Substitutional B on the Mg site in MgO (magnesium oxide) (charge +1, atom: Mg with 6 O at 2.00 to 2.17 Å and 1 B at 2.44 Å, 2.4 Å from the defect) was studied in r2SCAN, where its net Bader charge on Mg in the ground state equals 1.66 e and its change in Mg Bader charge relative to the perfect crystal equals -0.01 e.